Q: What does PET-OMAD-S (machine-learned potential) give for ZrMoN2 [P-6m2]?
A: The heat of formation is -1.12 eV atom⁻¹.

Task: estimate the r2SCAN result for SrCaAu2 [Amm2].
Answer: heat of formation -0.83 eV atom⁻¹

Q: What does GAM give for Cr2MoRh6Pt3 [C2/m]?
A: The heat of formation is -0.18 eV atom⁻¹.

Task: estimate the revTPSS result for InAlTe2 [Cm] (remark: doubtful: it includes the strain energy of another functional's geometry).
Answer: heat of formation -0.33 eV atom⁻¹